DFT results

r2SCAN predicts that CeAu2Al [Fm-3m] has a magnetization M of 0.24 μ_B/atom.

SCAN gives BeNaAs [P-6m2, hexagonal] a ΔH<sub>f</sub> of -0.50 eV/atom.

PBEsol gives ordered Cd<sub>0.5</sub>Zn<sub>0.5</sub>GeBi<sub>2</sub> [I-4, tetragonal] a volume per atom of 32.7 A^3/atom.

PBEsol predicts that ZnPt<sub>2</sub>Rh [Cmmm, orthorhombic] has a DOS within ~0.2 eV of E<sub>F</sub> of 0.760 states/eV per atom, a mean Fermi velocity ⟨v<sub>F</sub>⟩ of 5.158 10⁵ m/s, a G<sub>VRH</sub> of 105.6 GPa, a Young's modulus E in the Hill approximation of 277.7 GPa, a polycrystalline Poisson's ratio ν (Hill average) of 0.315 and an aggregate compressional wave velocity V<sub>P</sub> of 4.881 km/s.

HSE06 gives AsTe<sub>2</sub> [C2/m, monoclinic] a volume per atom of 28.8 A^3/atom.

HSE03 predicts that MnTiTe<sub>4</sub> [P-3m1, trigonal] has a calculated E<sub>gap</sub> of 0.00 eV.

r2SCAN gives CuZr<sub>2</sub>Hf [P4/mmm, tetragonal] (in the HfZr<sub>2</sub>Ag lattice) an intrinsic resistivity at 300 K of 44.1 uOhm cm.

PET-OMAD-S (machine-learned potential) gives wurtzite BP [P6<sub>3</sub>mc, hexagonal] (biaxially strained by +0.75% in the (11-20) plane) an E<sub>strained</sub> − E<sub>unstrained</sub> of 1.673 meV/atom and a mean biaxial stress (tension positive) of 3.015 GPa.

PET-MAD-S 1.6 (machine-learned potential) predicts that CuRu<sub>2</sub>W [Pmmm, orthorhombic] has a volume per atom of 13.7 A^3/atom.

rVV10 predicts that BeHF [I2<sub>1</sub>2<sub>1</sub>2<sub>1</sub>, orthorhombic] has a volume per atom of 10.3 A^3/atom.

PET-OMAD-S (machine-learned potential) predicts that YSc<sub>5</sub>N<sub>6</sub> [P2/m, monoclinic] has a bulk elastic modulus of 193 GPa.

HSE06 predicts that PtNiMoTa [Pmmm, orthorhombic] has a min. optical phonon freq. at Γ (imag. as negative) of 115.0 cm-1.

HSE06 predicts that SnCdNaKS<sub>4</sub> [I-4, tetragonal] has a calculated E<sub>gap</sub> of 3.07 eV.

LDA (VWN) gives GaSc<sub>2</sub>Y<sub>3</sub>N<sub>6</sub> [P4/mmm, tetragonal] (remark: doubtful: the gap is so narrow that the bands may be crossed or inverted) a calculated smallest valence-to-conduction band gap at the same k-point of 0.098 eV.

r2SCAN gives K5InO4 [P2/m] a calculated smallest valence-to-conduction band gap at the same k-point of 0.273 eV.

TM predicts that AlZn<sub>2</sub>Rh [I-4m2, tetragonal] has a calculated E<sub>gap</sub> of 0.00 eV.